DFT results

When TaSbO$_4$F$_2$ (space group C2) is calculated with r2SCAN, the formation energy per atom is -2.52 eV/atom. We ran r2SCAN+rVV10 on B$_5$As$_3$S$_3$ (space group Pna2$_1$) and found that its formation energy per atom is -0.25 eV/atom. When V$_3$GaC$_2$ (space group P6$_3$/mmc) is calculated with r2SCAN, the formation energy per atom is -0.60 eV/atom. When Pt$_{15}$RuAsS$_{15}$ (space group P1) is calculated with r2SCAN, the formation energy per atom is -0.44 eV/atom. We ran LAK on Mg$_4$Cd$_4$Se$_3$S$_5$ (space group P$\bar{4}$m2) and found that its formation energy per atom is -1.25 eV/atom. Measurements on SnS (Pnma) find a formation enthalpy of -0.518 eV/atom (298 K). We ran r2SCAN on alpha-tin(II) sulfide (space group Pnma) and found that its formation energy per atom is -0.48 eV/atom.